Hf6CoBi2 (space group P-62m, hexagonal), (10-10) slab, spin polarisation off by r2SCAN → surface energy γ 1.33 J m-2
yttrium oxyhydroxide (space group P2_1/m, monoclinic) by r2SCAN+rVV10 → volume 10.9 Å³/atom
CuHg2GaSe4 (space group I-42m, tetragonal) by HSE06+D3 → magnetization M 0.00 μ_B/atom
népouite (nickel silicate hydroxide) (space group P31m, trigonal) by r2SCAN → energy barrier for interlayer sliding 2.22 meV/Å², interlayer slip barrier (harder-to-shear interface if there are two) 2.22 meV/Å²
Ti2Nb3Mo4 (space group P-3m1), (11-20) surface by r2SCAN → surface energy γ 2.44 J m-2
SrMg15Te8S8 (space group C2, monoclinic), (201) slab by r2SCAN → surface energy γ 0.47 J m-2
YTiSbO6 (space group P312, trigonal) by r2SCAN → electronic part of the relative permittivity at the r²SCAN level 4.30
RbZn11 (space group I4_1/amd, tetragonal) by r2SCAN → bulk modulus 69 GPa
Rb3Pd4F12 (space group Im-3m) by HSE06 → calculated band-gap energy 0.00 eV
Y16C7OS8 (space group P-1, triclinic), spin polarisation off by HSE06 → ΔH_f -1.62 eV per atom
lithium titanium silicate (space group P4/nmm, tetragonal), (001) slab by r2SCAN+rVV10 → EA (semi-local DFT) 1.68 eV, semi-local DFT ionization potential (IP) 5.53 eV
TaCuGe2 (space group P4/nmm, tetragonal) by r2SCAN+rVV10 → ΔH_f -0.19 eV per atom
Ca7PbPt24O48 (space group Cmmm, orthorhombic) by r2SCAN → modulus of rigidity (G) 69 GPa, Young's modulus (Y) 186 GPa
Bi15InV16O64 (space group I-4m2, tetragonal) by HSE06 → calculated band-gap energy 3.72 eV
CdGa4As4S (space group R3m, rhombohedral) by r2SCAN+rVV10 → bulk modulus 72 GPa
defect chalcopyrite cadmium gallium telluride by the study of doping limits (r2SCAN+rVV10, against HSE06's band edges) → p-type pinning energy relative to the VBM 0.32 eV, E_C − E_F at the n-type doping limit 0.63 eV, lesser of the p-type doping limit above E_V and the n-type doping limit below E_C 0.32 eV